DFT results

## the reaction (CH3)3CNH2* → CH3C(CH2)(CH3)NH2* + H* on Mo(110) precovered with 3.6 PF3 per nm², 1.12 nm² cell
harmonic transition-state theory on rev-vdW-DF2 results
remark: this method missed its lab check on clean surfaces' barriers; may be too fast, as any rise to the separated fragments isn't counted
log10 of the forward rate constant in s⁻¹ (200 °C): 7.8
log10 of the forward rate constant in s⁻¹ (300 °C): 8.6
log10 of the forward rate constant in s⁻¹ (400 °C): 9.2